First-principles data

Crystal	Space group	Case	Method	Remark	Result
SrGeN2	I-42d	-	HSE	-	theoretical direct gap E_g,dir 4.030 eV
TaWS3Se	Cm	-	r²SCAN+D3(BJ)-ATM	-	DOS near E_F (about ±0.4 eV) 0.447 states/eV per atom
CsH2I	Pmmn	-	PET-OMat-S (machine-learned potential)	-	ΔH_f -0.83 eV atom⁻¹
Ca2HgBr6	C2/m	neutral V(Br) (next to 1 Ca and 2 Hg), supercell of 27 atoms	HSE06+D3(BJ)	-	theoretical largest energy gap near the Fermi level 2.343 eV; theoretical energy gap between occupied and unoccupied states 0.000 eV
Nb2AlCo5	C222	-	MACE-MPA-0 (machine-learned potential)	-	ΔH_f -0.15 eV atom⁻¹
In5GaAs6	P3m1	-	r²SCAN+D3(BJ)-ATM	-	theoretical energy gap between occupied and unoccupied states 0.053 eV
Zr4Co3RuSi4	P-1	-	r²SCAN	-	DOS near E_F (about ±0.4 eV) 0.525 states/eV per atom; ZrCoSi–ZrRuSi mixing energy (Cmcm endmembers as reference) 0.626 meV atom⁻¹
In2GaAlSb4	Pm	neutral In vacancy (site 3 of 4), 32-atom cell, from the pure elements	r²SCAN+SOC	doubtful: it includes the strain energy of another functional's geometry	energy of formation 2.55 eV
Pt6NiZn2	Fmmm	-	GGA-PBEsol	-	unit cell dimension a 3.867 Å; lattice constant b 11.19 Å; c 11.68 Å; ρ 17.88 g/cm³; average nearest-neighbor distance 2.619 Å; closest atom–atom distance 2.607 Å
Sr3ZnPtO6	R-3c	Sb(Pt), site fraction 1/4	GGA-PBEsol	-	energy of substitution -0.56 eV
AgZn2Ga	P4/mmm	-	r²SCAN+D4+SOC	-	DOS near E_F (about ±0.2 eV) 0.258 states/eV per atom
Y2CS	P63/mmc	-	r²SCAN+rVV10	-	reciprocal of the direction-averaged inverse hole effective mass 0.388 m0
TiNb7(100) slab	I4/mmm	t_film = 11.5 Å	r²SCAN	-	average nearest-neighbor distance 2.756 Å; z_max − z_min of the slab's atomic positions 9.174 Å; closest atom–atom distance 2.716 Å
Mo2Ru3Co2	P3m1	-	MACE-MPA-0 (machine-learned potential)	-	ΔH_f 0.15 eV atom⁻¹
stannite Cu2ZnGeTe4	-	Pd(Cu), dopant: Pd, 12.5%	r²SCAN	-	unit cell dimension a 6.016 Å; c 12.09 Å; average nearest-neighbor distance at the 4-coordinate dopant site 2.608 Å; volumetric strain based on volume per atom 0.520 %
RbNa2Au3Bi2	R-3m	-	SevenNet-l3i5+D3(BJ) (machine-learned potential)	-	ΔH_f -0.33 eV atom⁻¹